Simulation summary

GGA-PBEsol gives Ge<sub>11</sub>C [P3m1, trigonal] (+0.8% (0001) biaxial strain) a mean atomic volume of 21.4 Å^3/atom.
LDA gives RbTiSSe [Pmm2] (on the lattice of KTiSSe) an average distance from each atom to its closest neighbor of 2.494 Å and a Rb-site bond length averaged over the 4 nearest neighbours of 3.065 Å.